Simulation summary

We ran PBE0-D3(BJ)//ωB97X-D3(BJ) on the gas-phase dissociative electron attachment e⁻ + AlMe3(AsH3) → AlMe3⁻ + AsH3 (remark: not checked against measurements) and found that its 0 K thermochemical limit for the reaction is 0.38 eV.
When the gas-phase ion-pair dissociation e⁻ + SF5Cl → SF4Cl⁺ + F⁻ + e⁻ is calculated with CCSD(T)//ωB97X-D3(BJ) (remark: not checked against measurements), the 0 K thermochemical limit for the reaction is 9.92 eV.
We ran PBE0-D3(BJ)//ωB97X-D3(BJ) on the gas-phase dissociative electron attachment e⁻ + SnH3(tBu) → SnH2(tBu)⁻ + H (remark: not checked against measurements) and found that its 0 K thermochemical limit for the reaction is 1.31 eV.
We ran r2SCAN-D4//ωB97X-D3(BJ) on the gas-phase dissociative electron attachment e⁻ + ZnEt(NMe2) → Zn(NMe2)⁻ + C2H5 (remark: not checked against measurements) and found that its 0 K thermochemical limit for the reaction is 1.37 eV.
We ran PBE0-D3(BJ)//ωB97X-D3(BJ) on the gas-phase ion-pair process e⁻ + SnO(OH) → SnO⁺ + OH⁻ + e⁻ (remark: not checked against measurements) and found that its 0 K thermochemical limit for the reaction is 9.84 eV.
When dissociative electron attachment to gas-phase SnCl2Br2 yielding SnClBr2⁻ + Cl is calculated with B2GP-PLYP-D3(BJ)//ωB97X-D3(BJ) (remark: not checked against measurements), the 0 K thermochemical limit for the reaction is -0.63 eV.
When the gas-phase dissociative ionization e⁻ + Pt(MeCp)Me3 → PtMe3 + MeCp⁺ + 2 e⁻ is calculated with ωB97M-V//ωB97X-D3(BJ) (remark: not checked against measurements; a ground state's spin is unsure), the 0 K thermochemical limit for the reaction is 11.26 eV.
We ran CCSD(T)//ωB97X-D3(BJ) on the production of SH⁻ plus As(SH) by dissociative attachment of a free electron to vapor-phase As(SH)2 (remark: not checked against measurements) and found that its 0 K thermochemical limit for the reaction is 0.22 eV.
When the gas-phase dissociative electron attachment e⁻ + EtC≡CEt → CH3CH2CCCH2CH2 + H⁻ (parent molecule: 3-hexyne) is calculated with r2SCAN-D4//ωB97X-D3(BJ) (remark: not checked against measurements), the 0 K thermochemical limit for the reaction is 3.42 eV.
We ran B2GP-PLYP-D3(BJ)//ωB97X-D3(BJ) on electron-impact dissociative attachment of NbI3 gas forming NbI2 and I⁻ (remark: not checked against measurements) and found that its 0 K thermochemical limit for the reaction is 0.17 eV.
We ran ωB97M-V//ωB97X-D3(BJ) on the gas-phase dissociative electron attachment e⁻ + TaCl4(NSi2H6) → TaCl3(NSi2H6)⁻ (rearranged) + Cl (remark: not checked against measurements) and found that its 0 K thermochemical limit for the reaction is 1.81 eV.
When electron-impact ion-pair formation from gas-phase BCl(OH2) producing BCl⁻ and H2O⁺ is calculated with PBE0-D3(BJ)//ωB97X-D3(BJ) (remark: not checked against measurements), the 0 K thermochemical limit for the reaction is 12.42 eV.